GGA-PBEsol gives La2PtPb3 in Imm2 a N(E) within ~0.2 eV of E<sub>F</sub> of 0.595 states/eV per atom.
r2SCAN+SOC gives Ti<sub>2</sub>InS in R3m, No. 160 a N(E) within ~0.2 eV of E<sub>F</sub> of 0.797 states/eV per atom and a mean Fermi speed of 2.602 10⁵ m/s.
GGA-PBEsol predicts that SrMoF<sub>6</sub> in C2/m, No. 12 has a N(E) within ~0.2 eV of E<sub>F</sub> of 0.891 states/eV per atom, a spin polarization near the Fermi level of 100 % and a largest on-site spin moment of 1.643 μB.
r²SCAN predicts that Ti<sub>2</sub>WAl<sub>3</sub> in P-3m1, No. 164 has a N(E) within ~0.2 eV of E<sub>F</sub> of 0.326 states/eV per atom, an isotropically averaged Drude plasma energy of 3.240 eV, a Drude ħω_p (ab-plane component) of 2.358 eV, a c-axis Drude plasma frequency of 4.515 eV, a ⟨ρλ⟩ (orientational average) of 22.65 10⁻¹⁶ Ω m² and an in-plane ρλ product of 40.97 10⁻¹⁶ Ω m².
r²SCAN gives EuCuGe<sub>3</sub> in I4mm, No. 107 a N(E) within ~0.2 eV of E<sub>F</sub> of 0.331 states/eV per atom, a spin polarization near the Fermi level of 41.90 % and a largest on-site spin moment of 6.887 μB.
GGA-PBEsol predicts that HfAuPtZn in F-43m, No. 216 has a N(E) within ~0.2 eV of E<sub>F</sub> of 0.473 states/eV per atom, a mean Fermi speed of 6.916 10⁵ m/s, a G<sub>VRH</sub> of 15.29 GPa, a VRH-averaged elastic modulus E of 44.57 GPa, an isotropically averaged Drude plasma energy of 6.145 eV and a ⟨ρλ⟩ (orientational average) of 9.611 10⁻¹⁶ Ω m².
mBEEF gives TiPtRhZn in I-4m2, No. 119 a N(E) within ~0.2 eV of E<sub>F</sub> of 0.325 states/eV per atom and a mean Fermi speed of 6.219 10⁵ m/s.
LDA gives HfAu<sub>2</sub> in I4/mmm, No. 139 a N(E) within ~0.2 eV of E<sub>F</sub> of 0.469 states/eV per atom, a mean Fermi speed of 3.011 10⁵ m/s, a G<sub>VRH</sub> of 41.92 GPa, a VRH-averaged elastic modulus E of 117.3 GPa, an elastic constant C<sub>11</sub> of 206.7 GPa and an elastic constant C<sub>12</sub> of 201.4 GPa.
WC gives Hf4C2SbP in P-6m2 a N(E) within ~0.2 eV of E<sub>F</sub> of 0.458 states/eV per atom.
r²SCAN gives TaZnAg in P4/nmm, No. 129 a N(E) within ~0.2 eV of E<sub>F</sub> of 0.530 states/eV per atom, an isotropically averaged Drude plasma energy of 5.209 eV, a Drude ħω_p (ab-plane component) of 5.855 eV, a c-axis Drude plasma frequency of 3.583 eV, a ⟨ρλ⟩ (orientational average) of 11.26 10⁻¹⁶ Ω m² and an in-plane ρλ product of 9.051 10⁻¹⁶ Ω m².
LAK gives Zn<sub>2</sub>C in P6<sub>3</sub>/mmc, No. 194 a N(E) within ~0.2 eV of E<sub>F</sub> of 0.325 states/eV per atom.
LDA predicts that LaAlSi<sub>2</sub> in P-3m1, No. 164 has a N(E) within ~0.2 eV of E<sub>F</sub> of 0.324 states/eV per atom.
GGA-PBEsol predicts that Ge<sub>5</sub>C<sub>3</sub> in P-4m2, No. 115 has a N(E) within ~0.2 eV of E<sub>F</sub> of 0.247 states/eV per atom.
r²SCAN predicts that Zr<sub>2</sub>SnC MAX phase has a N(E) within ~0.2 eV of E<sub>F</sub> of 0.377 states/eV per atom.
PBEsol+D3(BJ) predicts that CaAuAs in I4<sub>1</sub>md, No. 109 has a N(E) within ~0.2 eV of E<sub>F</sub> of 0.323 states/eV per atom.
HSEsol predicts that Ca<sub>2</sub>Sc<sub>6</sub>O in Fm-3m, No. 225 has a N(E) within ~0.2 eV of E<sub>F</sub> of 1.123 states/eV per atom.
HSEsol predicts that Ta<sub>2</sub>Nb<sub>3</sub> in Fmmm, No. 69 has a N(E) within ~0.2 eV of E<sub>F</sub> of 1.151 states/eV per atom.
LDA predicts that MoIr3 in P63/mmc has a N(E) within ~0.2 eV of E<sub>F</sub> of 0.571 states/eV per atom.
LDA predicts that L12 PtCu<sub>3</sub> has a N(E) within ~0.2 eV of E<sub>F</sub> of 0.487 states/eV per atom and a mean Fermi speed of 5.579 10⁵ m/s.
AM05 predicts that orthorhombic OsB2 in Pmmn (+2% biaxial strain in the (001) plane) has a N(E) within ~0.2 eV of E<sub>F</sub> of 0.214 states/eV per atom, a strain energy of 14.81 meV atom⁻¹ and a half-trace of the in-plane stress tensor (compression negative) of 12.75 GPa.
HSEsol predicts that Zr<sub>2</sub>Hf<sub>3</sub>Ir in R-3m, No. 166 has a N(E) within ~0.2 eV of E<sub>F</sub> of 0.807 states/eV per atom.
r²SCAN gives YScCu6 in P4/mmm a N(E) within ~0.2 eV of E<sub>F</sub> of 0.563 states/eV per atom.
HSEsol gives PbGeSi3 in R3m a N(E) within ~0.2 eV of E<sub>F</sub> of 0.089 states/eV per atom.
LDA predicts that SrPdSb in P-6m2, No. 187 (uniaxially strained by +3% along [1-100], zero transverse strain) has a N(E) within ~0.2 eV of E<sub>F</sub> of 0.514 states/eV per atom, a mean Fermi speed of 5.708 10⁵ m/s and a σ<sub>uniaxial</sub> (tensile > 0) of 4.019 GPa.